DFT results

Task: estimate the LAK on r2SCAN geometries result for an O atom (bonded to 2 In, 1 Ga and 1 Zn; 2.62 Å from the defect) at interstitial H (charge -1; as H on metal; nearest metals In at 1.8 Å, Zn at 2.2 Å, Zn at 2.9 Å, Zn at 2.9 Å and Ga at 3.1 Å) in amorphous In-Ga-Zn oxide (In:Ga:Zn = 1:3:2) (remark: such values missed their lab check; a learned potential made the glass; usually not the lowest form at this charge; includes a lasting rearrangement of the glass).
Answer: C_Q (e²qQ/h) of ¹⁷O 2.95 MHz